Compound, Symmetry, System, Method, Remark, ¹¹¹Cd isotropic hyperfine coupling constant [MHz], Anisotropic ¹¹¹Cd hyperfine coupling constant b (A∥ = a + 2b) [MHz]
wurtzite GaN, P63mc, "Cd on Ga's site next to Mn on Ga's site, charge -1, spin 2, about Cs symmetry, nucleus: Cd with 4 N at 2.17 to 2.22 Å, part of the defect, 3.1 Å from the atom with the most spin", r²SCAN on HSE06 geometries, the isotropic part lacks core polarization, -15.4, 0.27
alpha-quartz SiO2, P3221, "Cd on Si's site, charge +1, spin 3/2, about C1 symmetry, nucleus: Cd with 5 O at 2.02 to 2.49 Å, part of the defect, 3.08 Å from the atom with the most spin", r²SCAN on HSE06 geometries, "a lower, rearranged state exists; the isotropic part lacks core polarization", 50.3, 2.36
diamond-cubic Ge, Fd-3m, "Cd on Ge's site, at the measured lattice, charge 0, spin 1, about C3v symmetry, nucleus: Cd with 4 Ge at 2.51 to 2.57 Å, part of the defect, 2.57 Å from the atom with the most spin", PBEsol on HSE06 geometries, "probably depends on the cell's size; sensitive to the k-mesh; rough, as it's sensitive to the k-mesh; the isotropic part lacks core polarization", 21.8, 16.2